When rhenium cobalt phosphide (ReCoP) [No. 62] (+1.12% shear strain between [010] and [100]) is calculated with CHGNet 0.3.0 (machine-learned potential) (remark: doubtful: it relaxed to a cell whose proportions differ from the given one's by over 8%), the elastic strain energy is -0.032 meV atom⁻¹ and the τ is -0.049 GPa.
When AsCd$_2$I [No. 156] (+4.5% shear strain between [0001] and [1-100]) is calculated with PBE+D3(BJ), the elastic strain energy is 0.298 meV atom⁻¹ and the τ is 0.058 GPa.
We ran PET-OMat-S (machine-learned potential) on intermetallic PtAg [No. 187] (+2.25% uniaxial strain along [0001], other dimensions held) and found that its elastic strain energy is 5.929 meV atom⁻¹ and its tension-positive uniaxial stress is 4.971 GPa.
We ran GGA-PBE on hafnium titanium aluminum nitride (HfTi$_3$AlN$_3$) [No. 164] (+1% uniaxial strain along [0001]) and found that its elastic strain energy is 1.101 meV atom⁻¹ and its tension-positive uniaxial stress is 2.899 GPa.
We ran PET-OMat-S (machine-learned potential) on akimotoite (MgSiO3) [R-3] (-1% biaxial strain in the (0001) plane) and found that its elastic strain energy is 3.029 meV atom⁻¹ and its direction-averaged in-plane stress σ$_{ip}$ (positive for tension) is -5.427 GPa.
We ran GGA-PBEsol on strontium tin titanium oxide (Sr$_2$SnTiO$_6$) [No. 87] (-0.5% biaxial strain in the (100) plane) and found that its elastic strain energy is 0.762 meV atom⁻¹ and its direction-averaged in-plane stress σ$_{ip}$ (positive for tension) is -1.703 GPa.
When intermetallic Ti$_3$Ta$_3$Ru$_4$Cu$_2$ [No. 164] (+1.2% biaxial strain in the (0001) plane) is calculated with PET-OMAD-S (machine-learned potential), the elastic strain energy is 4.045 meV atom⁻¹ and the direction-averaged in-plane stress σ$_{ip}$ (positive for tension) is 3.648 GPa.
When InGaAl2AsP2Sb [Pm] (+0.75% shear strain between [001] and [010]) is calculated with WC, the elastic strain energy is 0.120 meV atom⁻¹ and the τ is 0.208 GPa.
When magnesium zinc oxide (MgZnO$_2$) [No. 156] (+1.5% biaxial strain in the (0001) plane) is calculated with SevenNet-0 (machine-learned potential), the elastic strain energy is 3.382 meV atom⁻¹ and the direction-averaged in-plane stress σ$_{ip}$ (positive for tension) is 2.874 GPa.
When mercury zinc sulfide (HgZnS$_2$) [No. 8] (+0.8% biaxial strain in the (001) plane) is calculated with PET-MAD-S 1.6+D3(BJ) (machine-learned potential), the elastic strain energy is 0.663 meV atom⁻¹ and the direction-averaged in-plane stress σ$_{ip}$ (positive for tension) is 0.599 GPa.
When intermetallic PdPt$_2$Ni [No. 47] (-1.2% uniaxial strain along [010]) is calculated with PET-OMat-S (machine-learned potential), the elastic strain energy is 0.629 meV atom⁻¹ and the tension-positive uniaxial stress is -1.175 GPa.
When hcp Ir [No. 194] (+3% biaxial strain in the (11-20) plane) is calculated with MACE-MPA-0 (machine-learned potential), the elastic strain energy is 49.45 meV atom⁻¹ and the direction-averaged in-plane stress σ$_{ip}$ (positive for tension) is 17.65 GPa.
We ran MEAM (force field) on intermetallic MnFeCoNi [No. 25] (-1.6% biaxial strain in the (001) plane) and found that its elastic strain energy is 5.322 meV atom⁻¹ and its direction-averaged in-plane stress σ$_{ip}$ (positive for tension) is -4.651 GPa.
We ran SevenNet-0 (machine-learned potential) on titanium vanadium chromium carbide (Ti$_4$VCrC$_4$) [No. 12] (-1.2% biaxial strain in the (001) plane) and found that its elastic strain energy is 3.963 meV atom⁻¹ and its direction-averaged in-plane stress σ$_{ip}$ (positive for tension) is -4.699 GPa.
We ran PBE+D3(BJ) on hexagonal Sb$_2$Te [No. 164] (+0.5% biaxial strain in the (0001) plane) and found that its elastic strain energy is 0.337 meV atom⁻¹ and its direction-averaged in-plane stress σ$_{ip}$ (positive for tension) is 0.387 GPa.
When ScAuGe [P63mc] (+3% biaxial strain in the (11-20) plane, other dimensions held) is calculated with GGA-PBEsol, the elastic strain energy is 22.62 meV atom⁻¹ and the direction-averaged in-plane stress σ$_{ip}$ (positive for tension) is 6.219 GPa.